Calculated properties

r²SCAN predicts that tetragonal TlInTe2 [I4/mcm] (-3% biaxial strain in the (100) plane) has an energy relative to the unstrained cell of 9.978 meV/atom and a mean in-plane stress, positive in tension of -1.612 GPa.
GGA-PBEsol gives Au2Pd6Re [C2/m, monoclinic] (-0.5% isotropic strain within the (010) plane) a volume of 14.9 Å³/atom.